crystal	system	method	remark	per-cell infrared absorption intensity for light polarized normal to the surface [km/mol]
amorphous SiO2 with 4.1 OH per nm²	band of the O-H stretch of hydrogen-bonded OH bonded to Si (one mode per cell) at the reacting site after the step O-H* + O-MoOCl3* → (O)2MoOCl2* + HCl (earlier: MoOCl4 binds at O-H and loses Cl as HCl), 1.5 nm² cell	r²SCAN+rVV10	not checked against measurements; one small patch, and a learned potential made the glass; the product may have lower forms	9.9